amorphous 38.8Ta2O5–45TiO2–16.3Al2O3 (mol%) was studied in r2SCAN+rVV10 (remark: a learned potential made the glass), where its vibrational specific heat (harmonic, T = 500 K) equals 0.472 J/g·K and its vibrational specific heat (harmonic, T = 600 K) equals 0.491 J/g·K.

Within r2SCAN+rVV10, amorphous 35.1Al2O3–32.4HfO2–21.6ZrO2–10.8TiO2 (mol%) (remark: a learned potential made the glass) is found to have a vibrational specific heat (harmonic, T = 500 K) of 0.570 J/g·K and a vibrational specific heat (harmonic, T = 600 K) of 0.595 J/g·K.

Within r2SCAN, Co41B24Zr20Fe15 glass (remark: a learned potential made the glass) is found to have a vibrational specific heat (harmonic, T = 500 K) of 0.439 J/g·K and a vibrational specific heat (harmonic, T = 600 K) of 0.447 J/g·K.

Within r2SCAN, W65Al19Ni16 glass (remark: a learned potential made the glass; some cells are partly ordered) is found to have a vibrational specific heat (harmonic, T = 100 K) of 0.116 J/g·K, a vibrational specific heat (harmonic, T = 150 K) of 0.145 J/g·K, a vibrational specific heat (harmonic, T = 200 K) of 0.160 J/g·K, a vibrational specific heat (harmonic, T = 250 K) of 0.168 J/g·K, a vibrational specific heat (harmonic, T = 300 K) of 0.173 J/g·K and a vibrational specific heat (harmonic, T = 400 K) of 0.179 J/g·K.

Within r2SCAN+rVV10, amorphous 45.7Nb2O5–42.5TiO2–11.8Ga2O3 (mol%) (remark: a learned potential made the glass) is found to have a vibrational specific heat (harmonic, T = 100 K) of 0.209 J/g·K, a vibrational specific heat (harmonic, T = 150 K) of 0.321 J/g·K, a vibrational specific heat (harmonic, T = 200 K) of 0.408 J/g·K, a vibrational specific heat (harmonic, T = 250 K) of 0.473 J/g·K, a vibrational specific heat (harmonic, T = 300 K) of 0.522 J/g·K and a vibrational specific heat (harmonic, T = 400 K) of 0.587 J/g·K.

Within r2SCAN, amorphous Ta75N25 (remark: a learned potential made the glass; some cells are partly ordered) is found to have a vibrational specific heat (harmonic, T = 500 K) of 0.169 J/g·K and a vibrational specific heat (harmonic, T = 600 K) of 0.172 J/g·K.

Within r2SCAN+rVV10, amorphous Sb8As6Te86 (remark: a learned potential made the glass) is found to have a vibrational specific heat (harmonic, T = 100 K) of 0.172 J/g·K, a vibrational specific heat (harmonic, T = 150 K) of 0.187 J/g·K, a vibrational specific heat (harmonic, T = 200 K) of 0.193 J/g·K, a vibrational specific heat (harmonic, T = 250 K) of 0.196 J/g·K, a vibrational specific heat (harmonic, T = 300 K) of 0.197 J/g·K and a vibrational specific heat (harmonic, T = 400 K) of 0.199 J/g·K.

amorphous C50H50 at 1.738 g/cm³ was studied in r2SCAN+rVV10 (remark: a learned potential made the glass), where its vibrational specific heat (harmonic, T = 500 K) equals 1.84 J/g·K and its vibrational specific heat (harmonic, T = 600 K) equals 2.13 J/g·K.

amorphous Sb16Te84 was studied in r2SCAN+rVV10 (remark: a learned potential made the glass), where its vibrational specific heat (harmonic, T = 100 K) equals 0.170 J/g·K, its vibrational specific heat (harmonic, T = 150 K) equals 0.184 J/g·K, its vibrational specific heat (harmonic, T = 200 K) equals 0.189 J/g·K, its vibrational specific heat (harmonic, T = 250 K) equals 0.192 J/g·K, its vibrational specific heat (harmonic, T = 300 K) equals 0.193 J/g·K and its vibrational specific heat (harmonic, T = 400 K) equals 0.195 J/g·K.

amorphous 49.3PbO–50.7SiO2 (mol%) was studied in r2SCAN+rVV10 (remark: a learned potential made the glass), where its vibrational specific heat (harmonic, T = 500 K) equals 0.379 J/g·K and its vibrational specific heat (harmonic, T = 600 K) equals 0.395 J/g·K.

Within r2SCAN+rVV10, amorphous Sn72Si28 oxide (remark: a learned potential made the glass) is found to have a vibrational specific heat (harmonic, T = 500 K) of 0.513 J/g·K and a vibrational specific heat (harmonic, T = 600 K) of 0.535 J/g·K.

Ti50Zr50 glass was studied in r2SCAN (remark: a learned potential made the glass), where its vibrational specific heat (harmonic, T = 100 K) equals 0.240 J/g·K, its vibrational specific heat (harmonic, T = 150 K) equals 0.295 J/g·K, its vibrational specific heat (harmonic, T = 200 K) equals 0.320 J/g·K, its vibrational specific heat (harmonic, T = 250 K) equals 0.333 J/g·K, its vibrational specific heat (harmonic, T = 300 K) equals 0.340 J/g·K and its vibrational specific heat (harmonic, T = 400 K) equals 0.348 J/g·K.